Simulation summary

## wurtzite GaN (P63mc), vacancy of Ga next to interstitial H, charge +1, spin 3/2, about Cs symmetry, nucleus: Ga with 4 N at 1.93 to 1.94 Å, 1.94 Å from the atom with the most spin, mean of 2 alike, the higher in isotropic coupling's size of 2 such
DD-PBE0 on HSE06 geometries results
remark: a state with opposed spins is lower; the ground state is unsure; the isotropic part lacks core polarization
⁶⁹Ga isotropic hyperfine coupling: -34.6 MHz
anisotropic part (A∥ − a_iso)/2 of the ⁶⁹Ga hyperfine interaction: -0.45 MHz